{"compound": "adsorbate-free Ir(111)", "system": "band of the symmetric Ir-Si stretch of Si bonded to two C and two Ir (mixed with the skeletal bend at Si bonded to two C and two Ir; one mode per cell) at the reacting site after the step SiMe3* → SiMe2* + Me* (earlier: SiMe3(NMe2) dissociates at its bond to NMe2), cell area 1.0 nm²", "method": "r²SCAN+rVV10", "remark": "not checked against measurements; the product may have lower forms", "out-of-plane IR intensity per cell [km/mol]": 3.1}
{"compound": "regular Si-O bond near the SiO2/Si(001) interface", "system": "0.5 Å into the Si from interface 1, total charge 0, reaction: Si-O + H2 → Si-H + H-O", "method": "HSE06", "remark": "one path at one site in one model; not checked against measurements", "forward barrier height [eV]": 2.06, "ETS − EFS [eV]": 1.09, "reaction energy ΔEr (EFS − EIS) [eV]": 0.97}